{"compound": "CAl4F6O", "space_group": "R3m, rhombohedral", "method": "mBEEF", "theoretical Eg^dir [eV]": 2.830}
{"compound": "C5FeO5", "space_group": "C2/c", "system": "at 1 GPa", "method": "LDA", "theoretical Eg^dir [eV]": 3.567}
{"compound": "SnO", "space_group": "Pmn21, orthorhombic", "system": "-1% biaxial strain in the (100) plane", "method": "RS-DDH", "theoretical Eg^dir [eV]": 2.783, "experiment": "unstrained SnO (P4/nmm): smallest direct gap 2.27 eV"}
{"compound": "Mg3Ga2O6", "space_group": "R3m, rhombohedral", "system": "on the lattice of Mg3In2O6", "method": "PBEsol", "theoretical Eg^dir [eV]": 1.700}
{"compound": "vacancy-ordered double perovskite Cs2TiI6", "method": "DD-RSH-CAM", "theoretical Eg^dir [eV]": 2.929}
{"compound": "BaYLiSe3", "space_group": "P21/m, monoclinic", "method": "PBEsol", "theoretical Eg^dir [eV]": 1.304}
{"compound": "Ba2ScBiHf2O9", "space_group": "Cmmm", "method": "HSE06", "theoretical Eg^dir [eV]": 3.654}
{"compound": "C8H26Al2N4", "space_group": "P-1", "system": "+1% biaxial strain in the (001) plane", "method": "HSE06+D3", "theoretical Eg^dir [eV]": 5.132}
{"compound": "BaSrGa2Cl10", "space_group": "Imm2, orthorhombic", "method": "PBEsol+D3", "theoretical Eg^dir [eV]": 2.202}
{"compound": "AlPO4", "space_group": "P6222", "method": "LAK", "theoretical Eg^dir [eV]": 5.915}
{"compound": "Ge5Si2", "space_group": "R3m, rhombohedral", "method": "HSE06", "theoretical Eg^dir [eV]": 1.132}
{"compound": "C7H4BrNO", "space_group": "P21", "system": "at 1 GPa", "method": "r2SCAN0", "theoretical Eg^dir [eV]": 4.410}
{"compound": "Ba2TlNbO6", "space_group": "R-3, rhombohedral", "system": "+0.8% uniaxial strain along [0001]", "method": "PBEsol", "theoretical Eg^dir [eV]": 2.427}
{"compound": "ZnTiO3", "space_group": "I4/mcm, tetragonal", "method": "r2SCAN", "theoretical Eg^dir [eV]": 2.094, "experiment": "ZnTiO3 (R-3): band gap 3.1 eV"}
{"compound": "La3TiO4Cl5", "space_group": "Pnma, orthorhombic", "system": "-3% biaxial strain in the (100) plane", "method": "r2SCAN", "theoretical Eg^dir [eV]": 3.990}
{"compound": "GaAl4P4As", "space_group": "R3m, rhombohedral", "method": "PBEsol", "theoretical Eg^dir [eV]": 1.733}